Simulation summary

DFT-PBEsol gives TiW2NbCo8 (space group P3m1) (remark: doubtful) a net magnetic moment of 0.03 μB/atom.

DFT-PBEsol gives CuIr3Ni2 (space group P3m1) a net magnetic moment of 0.24 μB/atom.